Calculated properties

GGA-PBEsol run on Cu_5 cluster on the clean m-HfO2(-111) surface, most stable structure located, not reacted with the substrate (remark: the same calculation in r2SCAN+rVV10 missed its lab check) finished: −E_form per atom of the adsorbed cluster, relative to isolated adatoms (positive = stable) = 1.27 eV, detachment energy of one atom to an isolated adatom = 1.66 eV, E_f/atom, referenced to the bulk metal = 1.34 eV, cohesive energy per atom of the adsorbed cluster, including its bonding to the surface, vs. free atoms (positive = bound) = 2.74 eV, splitting energy into 3-atom + 2-atom adsorbed clusters = 1.55 eV